DFT results

HSE06 on r2SCAN geometries run on amorphous InGaZnO4 (cooled at 3 K/ps), O atom (neighbours In at 2.02 Å (which has 5 O), In at 2.05 Å (5 O), In at 2.17 Å (5 O); 2.24 Å from the defect) at an O vacancy (charge +2; the missing O was bonded to 3 In; nearest metals In at 2.3 Å, In at 2.6 Å, In at 2.7 Å, Ga at 2.8 Å and Ga at 3.1 Å) (remark: such values missed their lab check; a learned potential made the glass) finished: quadrupole coupling C_Q of ¹⁷O = 6.05 MHz, field-gradient asymmetry η = 0.38